## Si4O5N2 film on the Si(001) substrate, O atom (bonded to 2 Si at 1.63 to 1.65 Å with an angle of 121°; 5.3 Å from the defect's centre; 1.9 Å into the Si from the interface) at interstitial H (charge -1; 0.7 Å into the Si from the interface) in a stack
r2SCAN ΔSCF on HSE06 geometries results
remark: atoms' shifts narrowly missed their lab check; one small model of the interface; includes this model's interface dipole
core-level O 1s binding-energy shift (relative to the mean line inside the amorphous Si4O5N2 without the defect): -1.65 eV

## α-quartz silicon dioxide, complex formed by C replacing O and the H interstitial (C_O–H_i), C1 geometry, q = +1
DFT (r2SCAN) results
bond length C-H (at the defect): 1.094 Å
net spin moment: 0 μB

## gas-phase reaction Se(NEtMe)2 → Se(NEtMe) + NEtMe
a collision-limit estimate on CCSD(T)//PBE0-D3(BJ) results
remark: not checked against measurements
log10 of an upper bound on the high-pressure rate constant in s⁻¹ (200 °C): 0.6
log10 of an upper bound on the high-pressure rate constant in s⁻¹ (300 °C): 4.1
log10 of an upper bound on the high-pressure rate constant in s⁻¹ (400 °C): 6.5

## gas-phase dissociative ionization e⁻ + Ru(chd)(CO)3 → Ru(CO)3 + chd⁺ + 2 e⁻, chd: 1,3-cyclohexadiene
ωB97M-V//ωB97X-D3(BJ) results
remark: not checked against measurements
thermochemical threshold energy at 0 K: 10.71 eV

## cubic GaAs (gallium(III) arsenide) (F-43m), As-site Si in the core of the 90° As-core Shockley partial, Burgers vector 1/6⟨112⟩, line along ⟨110⟩, glide plane (111), core structure: glide set, with the double-period reconstruction, one defect per 16.0 Å of line
dielectric-dependent r2SCAN hybrid on r2SCAN geometries results
remark: the same calculation in r2SCAN missed its lab check in Si; includes the potential of a charged line, which depends on the cell
binding energy to the dislocation (positive if they attract, charge -1): 0.94 eV

## Sb adatom on a freestanding 2H-WSe2 monolayer
hybrid DFT (HSE06) results
remark: such values missed their lab check
transition level above valence band (+1/0): 0.16 eV
transition level below conduction band (+1/0): 1.92 eV
transition level relative to the vacuum level (+1/0): -5.32 eV
transition level above valence band (0/-1): 2.29 eV
transition level below conduction band (0/-1): -0.21 eV
transition level relative to the vacuum level (0/-1): -3.19 eV

## Al(CH3)3I* → Al(CH3)2I* + CH3* on Al-terminated Al3Ta(110)
rev-vdW-DF2 results
remark: this method missed its lab check; only an estimate, as no saddle converged
activation barrier from the adsorbed reactant: 0.47 eV

## a-In-Ga-O (cation ratio In:Ga = 2:1), O atom (neighbours Ga at 1.89 Å (which has 4 O), In at 2.16 Å (5 O), In at 2.31 Å (6 O), In at 2.35 Å (6 O); 2.71 Å from the defect) at an O vacancy (charge +1; the missing O was bonded to 1 In and 2 Ga; nearest metals Ga at 2.0 Å, In at 2.1 Å, Ga at 2.6 Å, Ga at 2.9 Å and In at 3.6 Å)
HSE06 on r2SCAN geometries results
remark: not checked against measurements; a learned potential made the glass; the structure isn't a minimum in HSE06; it may ionize in a larger cell; this form is never the stable one in HSE06
isotropic ¹⁷O hyperfine coupling: -55.7 MHz
principal ¹⁷O hyperfine value (smallest in size): -50.1 MHz
principal ¹⁷O hyperfine value (middle in size): -50.2 MHz
principal ¹⁷O hyperfine value (largest in size): -66.7 MHz

## a-InGaZnO (In:Ga:Zn = 1:4:1) with one O atom replaced by Cl, O position with an original first shell of Ga at 1.91 Å, Zn at 1.92 Å and In at 2.44 Å, EC − EF = 0, w.r.t. ½Cl2 and ½O2
HSE06 (relaxed in HSE06) results
remark: a learned potential made the glass; not checked against measurements; one site in one model; includes a lasting rearrangement of the glass
formation energy (charge -1): 3.46 eV

## amorphous In-Ga oxide (In:Ga = 1:1), In atom (neighbours O at 2.12, 2.14, 2.22, 2.24, 2.31 and 2.44 Å; nearest metal In at 3.10 Å; 4.93 Å from the defect) at an O vacancy (charge +1; the missing O was bonded to 1 In and 2 Ga; nearest metals Ga at 1.7 Å, Ga at 1.7 Å, In at 2.6 Å, In at 3.6 Å and In at 3.9 Å)
DFT (r2SCAN) results
remark: not checked against measurements; a learned potential made the glass; this method's Ga and In couplings were 30 to 70% too small in two measured radicals; the isotropic part lacks core polarization; this form is never the stable one in HSE06
isotropic ¹¹⁵In hyperfine coupling: 142 MHz
principal ¹¹⁵In hyperfine value (smallest in size): 140 MHz
principal ¹¹⁵In hyperfine value (middle in size): 140 MHz
principal ¹¹⁵In hyperfine value (largest in size): 147 MHz

## fluorite calcium difluoride, complex formed by O replacing F and the H interstitial (O_F–H_i), minimum-energy configuration at every charge state
hybrid DFT (HSE06) results
remark: the pair may not be bound; not checked against measurements
slope of the formation energy with tensile biaxial strain in the (001) plane (charge +2, Fermi level at the valence band top, minimum over orientations): -157 meV/%
slope of the formation energy with tensile biaxial strain in the (001) plane (charge +2, Fermi level at the valence band top, maximum over orientations): -120 meV/%
slope of the formation energy with tensile strain under uniaxial stress along [110] (charge +2, Fermi level at the valence band top, minimum over orientations): -58 meV/%
slope of the formation energy with tensile strain under uniaxial stress along [110] (charge +2, Fermi level at the valence band top, maximum over orientations): -23 meV/%

## gas-phase reaction Al(C2H5)2I → AlH(C2H5)I + C2H4
transition-state theory on ωB97M(2)//PBE0-D3(BJ) with Lindemann falloff results
remark: the same calculation in ωB97M-V missed its lab check on main-group rates
log10 of the rate constant in s⁻¹ (300 °C, in 100 Pa of N2): -0.3

## reaction Mo(CH2CHCH2)Cp(CO)* → Mo(CH2CHCH2)(Cp)* + CO* on Mo(110)
optB88-vdW//rev-vdW-DF2 results
remark: this method puts whole depositions too far uphill
reaction energy (each species adsorbed separately): 0.33 eV

## Y_Hf at the 180° domain wall on (110) in polar orthorhombic HfO2 (space group Pca2_1), with the tetragonal pattern reversed and the polar layers in register, charge -1, defect at (0, 0, 0) of the non-polar parent's cell, one defect per 73 Å² of wall, wall moving with oxygen crossing the cation plane
LDA on r2SCAN+rVV10 geometries results
remark: not checked against measurements; depends on the cell's width
barrier for the same area of wall without the defect: 0.271 eV

## La,Ta-codoped polar orthorhombic ZrO2 (Pca2₁) with 12.5% La and 12.5% Ta on the cation sites, cell and ions relaxed to zero stress, single Zr24La4Ta4O64 SQS cell, single-domain state, 1 along the long axis, 3 along P measured from the fluorite phase
r2SCAN+rVV10 results
remark: not checked against measurements; the polar phase is strongly distorted; uncertain, as one strain is very soft
piezoelectric constant d31: 0.7 pm/V
piezoelectric constant d32: -3.4 pm/V
piezoelectric constant d15: -54.1 pm/V
piezoelectric constant d24: 4.7 pm/V

## CH2C(CH2)OH* dissociation to CH2C(CH)OH* + H* at the (111) surface of iridium
rev-vdW-DF2 results
C-H distance in the transition state (breaking bond): 1.44 Å
magnitude of the transition state's imaginary frequency (rigid slab): 715 cm-1
net Bader charge on the adsorbate in the transition state: -0.12 e
zero-point correction to the forward barrier: -0.16 eV